First-principles data

HSE06-D3(BJ)//r²SCAN+rVV10 gives trichloro(cyclopentadienyl)hafnium adsorbed on a full inhibitor layer of acetylacetone (enol) (bound by Hacac + OH* → C5H7O2* + H2O; 3.3 per nm²), less one molecule per cell, on amorphous HfO₂ film surface with an areal OH density of 6.7/nm² (1.19 nm² periodic slab model) (remark: not checked against measurements; one patch of a glass that a learned potential made) an adsorption energy for molecular (undissociated) adsorption, negative if favourable of -0.65 eV. transition-state theory on optB88-vdW//r²SCAN+rVV10 predicts that the reaction O-H* + Cu(hfac)2 → O-Cu(hfac)* + Hhfac (Cu(hfac)2 = bis(hexafluoroacetylacetonato)copper) at a full inhibitor layer of (dimethylamino)trimethylsilane (bound by SiMe3(NMe2) + H* → SiC3H9* + C2H7N; 2.8 per nm²), less one molecule per cell, on amorphous SiO₂ film surface with an areal OH density of 4.1/nm² (1.45 nm² supercell, gas pressure 10 Pa) (remark: not checked against measurements; one patch of a glass that a learned potential made; the slab has a lower form; with estimated vibrations) has an E_a for desorption of the gaseous product (Arrhenius, 250 °C) of 0.76 eV and a log10 of the first-order rate constant for desorption of the gaseous product in s⁻¹ at 250 °C of 11.0. rev-vdW-DF2//r²SCAN+rVV10 predicts that the reaction RuCp2 → C10H9Ru* + H* (by C-H scission, on the surface's metal atoms; RuCp2 = bis(cyclopentadienyl)ruthenium) on W(110)-(2×1)-O (0.5 ML, threefold hollow sites) (1.13 nm² periodic slab model) (remark: r2SCAN+rVV10 missed its lab check on barriers) has an activation energy E_a referenced to the adsorbed state of 0.67 eV and a transition-state level, with the zero of energy at the separated reactants of 0.05 eV. transition-state theory on optB88-vdW//r²SCAN+rVV10 gives the reaction [C4H4N]* + MoO2Cl2 → Cl* + [C4H4N]MoO2Cl* at a full inhibitor layer of pyrrole (bound by pyrrole → C4H4N* + ½ H2; 3.9 per nm²), less one molecule per cell, on bare TiN(100) (1.78 nm² cell, gas at 10 Pa) (remark: not checked against measurements; from a constrained structure, not a true saddle; in the adsorbed product the ligand only bridges to the surface; no saddle was found; the product can fall back, so it assumes a further step that takes 1 s; with estimated vibrations) a common logarithm of the net per-site reaction rate in s⁻¹ at 250 °C, competition from other reactions ignored of 0.4, a common logarithm of the net per-site reaction rate in s⁻¹ at 400 °C, competition from other reactions ignored of 0.3 and a common logarithm of the net per-site reaction rate in s⁻¹ at 550 °C, competition from other reactions ignored of 0.3. transition-state theory on rev-vdW-DF2//r²SCAN+rVV10 predicts that tris(acetylacetonato)ruthenium adsorbed on a full inhibitor layer of acetic acid (bound by AcOH → C2H3O2* + ½ H2; 7.6 per nm²), less one molecule per cell, on bare ruthenium(0001) (1.57 nm² supercell, gas pressure 10 Pa) (remark: not checked against measurements; with estimated vibrations) has a lg θ_eq for molecular adsorption at 250 °C, with no reactions considered of -7.6. transition-state theory on optB88-vdW//r²SCAN+rVV10 gives MoCl5 adsorbed on OH-terminated hexagonal La₂O₃(0001) at a coverage of 10.0 OH nm⁻² (1.20 nm² supercell, gas pressure 10 Pa) (remark: not checked against measurements; includes a rearrangement of the surface; the slab has a lower form; the surface has many forms, and lower ones may exist) a lg θ_eq for molecular adsorption at 250 °C, with no reactions considered of 0.0. transition-state theory on optB88-vdW//r²SCAN+rVV10 predicts that the reaction Ta(NtBu)(NMe2)3 → Ta(NtBu)(NMe2)2* + NMe2* (Ta(NtBu)(NMe2)3 = (tert-butylimido)tris(dimethylamido)tantalum) at a full inhibitor layer of butanethiol (bound by BuSH → C4H9S* + ½ H2; 6.1 per nm²) on bare copper(111) (1.48 nm² supercell, gas pressure 10 Pa) (remark: not checked against measurements; a higher saddle may lie on the way; a surface atom is drawn up, over an unknown barrier; from a constrained structure, not a true saddle; includes a rearrangement of the surface; with estimated vibrations) has an activation energy for reaction out of the adsorbed state from the Arrhenius equation at 250 °C of 1.83 eV, a log10 of the surface reaction rate constant relative to the adsorbed state, k in s⁻¹, T = 250 °C of -7.2 and a log10 of the site-normalised forward rate (s⁻¹) at 250 °C, reverse step neglected of -16.1.